orthorhombic hafnium tungsten oxide (HfWO5) (Pmn2_1), -1.5% uniaxial strain along [100], other dimensions held | DFT-PBEsol | average nearest-neighbor distance 1.888 Å | minimum first-shell coordination distance d_min of W 1.779 Å | largest W–ligand distance in the first coordination shell 2.126 Å
orthorhombic Pb2SnSeTe2 (Imm2), +1.6% biaxial strain in the (010) plane, other dimensions held | DFT-r2SCAN | average nearest-neighbor distance 3.066 Å | minimum first-shell coordination distance d_min of Sn 3.079 Å | largest Sn–ligand distance in the first coordination shell 3.290 Å
Sn2S3Te, ultrathin sheet, on the lattice of W2S3Te | DFT-PBE (remark: doubtful: the cells may differ in a second way, such as a distortion that only some of them made, so their differences needn't come from the stated change) | average nearest-neighbor distance 2.550 Å | height difference Δz between the highest and lowest atoms 6.117 Å | mean distance d_avg of the 6 nearest atoms from the Sn site 2.803 Å
Ca2ZrTiO6 (Fm-3m), on the lattice of Sr2ZrTiO6 | DFT-PBE | average nearest-neighbor distance 2.161 Å | mean distance d_avg of the 12 nearest atoms from the Ca site 2.868 Å
cubic iron silicide (Fe3Si) (Fm-3m), on the lattice of Fe3Al | DFT-PBEsol | average nearest-neighbor distance 2.462 Å | mean distance d_avg of the 8 nearest atoms from the Si site 2.462 Å
In4Ga3As7 (R3m), -3% biaxial strain in the (0001) plane, other dimensions held | DFT-PBEsol | average nearest-neighbor distance 2.481 Å | minimum first-shell coordination distance d_min of As 2.415 Å | largest As–ligand distance in the first coordination shell 2.597 Å
orthorhombic strontium indium sulfide (SrIn2S4) (Cccm), +3% shear strain between [010] and [100] | DFT-PBE | average nearest-neighbor distance 2.567 Å | minimum first-shell coordination distance d_min of S 2.454 Å | largest S–ligand distance in the first coordination shell 2.579 Å
tetragonal SrTiO3 (I4/mcm), +1.5% biaxial strain in the (001) plane, other dimensions held | DFT-PBEsol | average nearest-neighbor distance 2.110 Å | minimum first-shell coordination distance d_min of O 1.954 Å | largest O–ligand distance in the first coordination shell 1.976 Å